First-principles data

At the r2SCAN+rVV10 level, Li5B2 in R-3m, No. 166 shows a net moment of 0.00 μB/atom.

According to r2SCAN, TlFeOF2 in P4/mmm, No. 123 (remark: or more) has a density-of-states mass of the electrons of 50.00 mₑ, an electron mass in the lightest direction of 50 mₑ and an electron mass in the heaviest direction of 50 mₑ.

According to r2SCAN, CsCl-type RhAl has a phonon-limited resistivity at 300 K along the best direction in r2SCAN of 4.22 μΩ cm, a ratio of the highest to the lowest resistivity by direction in r2SCAN of 1, a phonon-limited resistivity at 77 K by Ziman's formula in r2SCAN of 0.48 μΩ cm, a rise of the phonon-limited resistivity with temperature at 300 K in r2SCAN of 0.391 % per K, a Drude lifetime of the electrons at 300 K in r2SCAN of 46.9 fs and a plasma energy in r2SCAN of 4.97 eV.

At the r2SCAN level, ZrSbAs in P4/nmm, No. 129 shows a volume of 22.4 Å³/atom.